DFT results

| Compound | Space group | Case | Method | Result |
|---|---|---|---|---|
| CuNi3O6 | #2 | - | r2SCAN | Wulff area fraction of the main facet family 19 %; particle flatness (Wulff model) 1.21 |
| wurtz-stannite Cu2MgS4Si | - | interstitial mercury atom (Hg_i) | r²SCAN, against HSE06's band edges | donor transition level below the conduction band minimum 2.15 eV; energy of the defect's acceptor level (E_VBM = 0) 2.85 eV; ionization energy of the deepest defect level, measured from the nearer band edge 0.91 eV |
| GaGe2Li5O8 | #4 | - | HSE06 | calculated bandgap 5.0 eV |
| LuAlO3 | Pnma | compare: mixture | RPBE | electronic band gap from the Hammer–Hansen–Nørskov (RPBE) functional 5.46 eV |
| La6O12W | #148 | (0001) facet | the study of adsorption in HSE06 (starting from r²SCAN's structures) | HSE06 adsorption energy of H 0.33 eV |
| ordered AgIn0.5Ga0.5O2 | #12 | - | r2SCAN | formation enthalpy -1.3 eV/atom |
| Mg4Ta6O19 | I23 | - | HSE06 | calculated lowest direct bandgap 4.53 eV; calculated band gap with SOC 4.54 eV |
| GeRhTa | #62 | - | r2SCAN | mass density 12.95 g cm⁻³; energy above the lowest-energy combination of other phases 27 meV per atom; atomisation energy per atom 6.35 eV/atom; D(EF) 0.17 per eV per atom |
| wurtzite-stannite CdCu2Se4Si | - | - | HSE06 | energy cost of the most favourable interchange of two atoms of different species 0.33 eV |
| CoNb3Se8 | #10 | - | r²SCAN+rVV10 | sliding barrier ΔE_slide 2.70 meV/Å²; interlayer sliding barrier (at the harder gap if there are two) 2.70 meV/Å² |
| La2SnTe | #141 | - | r²SCAN+rVV10 | mass density 6.26 g cm⁻³; energy above the lowest-energy combination of other phases 3 meV per atom; atomisation energy per atom 5.04 eV/atom; D(EF) 0.18 per eV per atom |
| Ca3NiTi8F40 | Cm | (010) surface | r2SCAN | surface energy 0.3 J m⁻² |
| CuLaNi4 | #187 | - | r2SCAN | mass density 8.51 g cm⁻³; energy above the lowest-energy combination of other phases 2 meV per atom; atomisation energy per atom 4.63 eV/atom; D(EF) 0.74 per eV per atom |
| gamma-trititanium pentaoxide | - | (10-1) facet | r²SCAN+rVV10 | work function Φ 4.2 eV |
| Be8Sb15SeSi8 | #5 | - | HSEsol | mean atomic volume 24 Å^3/atom |
| Cr3Li2O8Sb | #186 | - | r²SCAN+U | calculated lowest direct bandgap 2.53 eV; calculated band gap with SOC 2.46 eV |
| IrZn7Ge8As12P4 | P1 | - | r2SCAN | formation enthalpy -0.2 eV/atom |
| La3O6Y | #206 | (111) facet | r2SCAN | ionization energy 4.9 eV |
| B8Mn3Mo3 | #25 | - | r2SCAN | rigidity modulus 197 GPa; E 475 GPa |
| Mg3Ni4Si4 | #71 | - | r2SCAN | bulk modulus B 130 GPa |
| Cu4Pr3Sn4 | #71 | (011) facet | r2SCAN | CH4 adsorption energy ΔE_ads in the molecular state from r2SCAN -0.26 eV |
| LiTa3O8 | C2/c | - | HSE06 | formation enthalpy -2.9 eV/atom |
| N4TaY3 | #65 | - | r2SCAN | rigidity modulus 151 GPa; E 365 GPa |
| BaCu9Si4 | I4/mcm | - | r2SCAN | formation enthalpy -0.2 eV/atom |
| Al2CuMn | #123 | (110) facet | r2SCAN | work function Φ 4.5 eV |
| N5OTi5Zr | #8 | spin-restricted | r2SCAN | mass density 5.75 g cm⁻³; atomisation energy per atom 6.70 eV/atom; D(EF) 0.402 per eV per atom |
| AgF6LiTi | #163 | - | r²SCAN+rVV10 | net magnetic moment μ 0.0 μB/atom |
| Ga2O5Zn2 | #160 | - | r2SCAN | depth of the hole polaron level 1.07 eV; self-trapping energy of the hole polaron 0.34 eV |
| Mg2Ge2As3P | C2 | - | r²SCAN+rVV10 | mean atomic volume 24 Å^3/atom |
| Bi2Rh | #14 | - | r²SCAN+rVV10 | net magnetic moment μ 0.0 μB/atom |
| Rh2Si | Pnma | (013) surface | r2SCAN | surface energy 2.1 J m⁻² |
| Pa3Si | #221 | - | r2SCAN | calculated bandgap 0.0 eV |